{"compound": "MoH₂* + H* -> MoH* + H₂* on Mo (111)", "method": "r2SCAN+rVV10//rev-vdW-DF2", "remark": "the same calculation in rev-vdW-DF2 missed its lab check; the top lies below the separated reactants or products", "transition-state energy relative to the separately adsorbed reactants [eV]": 1.13}
{"compound": "RuCl₂(CO)₃* + Si* -> RuCl(CO)₃* + SiCl* on Ru (0001)", "method": "RPBE//rev-vdW-DF2", "remark": "only an estimate, as no saddle converged; further bonds break past the saddle", "transition-state energy relative to the separately adsorbed reactants [eV]": 0.65}
{"compound": "elementary step acac* + HCOOH* -> Hacac* + HCOO* on the Rh(211) surface", "system": "Hacac: acetylacetone (enol), acac: acetylacetonate", "method": "rev-vdW-DF2", "remark": "this method missed its lab check; the saddle has no imaginary mode on a rigid slab; the barrier may be too low, as DFT didn't follow the whole path; the saddle is mainly another motion than the bond's breaking", "transition-state energy relative to the separately adsorbed reactants [eV]": 0.13}
{"compound": "Ir(CH₂CHCHCH₂)* + O* -> Ir(CH₂CHCCH₂)* + OH* on Ir (211)", "method": "r2SCAN+rVV10//rev-vdW-DF2", "remark": "the same calculation in rev-vdW-DF2 missed its lab check", "transition-state energy relative to the separately adsorbed reactants [eV]": 2.00}